Calculated properties

crystal, case, theory, remark, Arrhenius activation energy of molecular desorption (400 °C) [eV], log10 of the prefactor of molecular desorption in s⁻¹ (400 °C), log10 of the rate constant of molecular desorption in s⁻¹ (250 °C), log10 of the rate constant of molecular desorption in s⁻¹ (400 °C), log10 of the rate constant of molecular desorption in s⁻¹ (550 °C)
clean (110) surface of tungsten, "MoCl5 adsorbed on a full inhibitor layer of methanethiol (bound by MeSH → CH3S* + ½ H2; 8.1 per nm²), 1.48 nm² cell", transition-state theory on r²SCAN+rVV10, "not checked against measurements; each molecule is taken to wait as the bound ion; the adsorbed precursor is ionized, so this holds only at about one per cell; with estimated vibrations", 2.32, 16.8, -5.6, -0.6, 2.6